DFT results

compound & space group & theory & result \\
\hline
NbV$_{2}$C & P6$_{3}$/mmc & r2SCAN & magnetization M 0.00 μ_B/atom \\
Sc2RuZn3 & R-3m & r2SCAN & density ρ 6.63 g/cc; energy relative to competing phases 6 meV/atom; cohesive energy per atom 3.59 eV/atom; electronic DOS g(E$_{F}$) 0.56 per eV per atom \\
Ti3VC4 & Cmmm & r2SCAN & density ρ 5.14 g/cc; energy relative to competing phases 14 meV/atom; cohesive energy per atom 7.01 eV/atom; electronic DOS g(E$_{F}$) 0.29 per eV per atom \\
BaNb$_{8}$O$_{14}$ & Pbam & r2SCAN & phonon thermal conductivity κ$_{ph}$ in the direction where it is highest, from the Boltzmann equation with r2SCAN at 300 K 7.88 W/m·K \\